Ti2VCN2 (#139) | PBEsol | elastic constant C33 580.0 GPa | elastic constant C44 171.9 GPa | Drude plasma energy (mean over directions) 5.755 eV | Drude plasma energy (in the basal plane) 6.751 eV | Drude plasma energy (along c) 2.864 eV | resistivity times mean free path, ρλ (mean over directions) 8.389 10⁻¹⁶ Ω m²
RuMo (#166) | PET-OMAD-S (machine-learned potential) | volume 14.4 Å³/atom
CSi7 (#115) | LDA | volume 16.9 Å³/atom
rock-salt NbC (Fm-3m), +1.6% biaxial strain in the (111) plane, other dimensions held | MEAM (force field) (remark: without LO-TO splitting) | highest zone-center phonon frequency 531 cm-1; vs experiment: unstrained NbC (Fm-3m): zone-centre TO phonon 17 THz (zone-centre optical mode, TO and LO not distinguished)
Li2CuGe (#216) | LDA | calculated band gap 0.00 eV
α-germanium telluride (#160), +1.5% equibiaxial strain in (0001) | PBEsol | bulk modulus 41 GPa; vs experiment: unstrained GeTe (R3m): bulk modulus 49.9 GPa
AgCuAl (F-43m) | PET-OMAD-S (machine-learned potential) | shear modulus (Hill average) 8.72 GPa | Young's modulus (Hill average) 25.36 GPa | elastic constant C11 107.3 GPa | elastic constant C12 87.68 GPa | elastic constant C44 8.05 GPa | Poisson's ratio (Hill average) 0.455
Nb2CS MAX phase | LDA (VWN) | density of states within about 0.2 eV of the Fermi level 0.419 states/eV per atom
NaTl-type lithium aluminide, +2% equibiaxial strain in (001) | r²SCAN | density of states within about 0.2 eV of the Fermi level 0.131 states/eV per atom | Drude plasma energy (mean over directions) 2.717 eV | Drude plasma energy (in the basal plane) 2.952 eV | Drude plasma energy (along c) 2.172 eV | resistivity times mean free path, ρλ (mean over directions) 45.87 10⁻¹⁶ Ω m² | resistivity times mean free path, ρλ (in the basal plane) 38.18 10⁻¹⁶ Ω m²
ZnSe (zinc selenide), -0.8% equibiaxial strain in (001) | PBE+D3 | energy relative to the unstrained cell 0.774 meV/atom | mean in-plane stress, positive in tension -0.622 GPa
KYO2 (#166), lattice fixed to that of KLaO2 | PBE0 | calculated smallest direct gap 5.520 eV
L12 LuAl3 | PBEsol | lowest optical phonon at the zone centre (negative if imaginary) 189.1 cm⁻¹ | electron-phonon coupling constant λ 0.251 | electrons' mean free path at 300 K 18.72 nm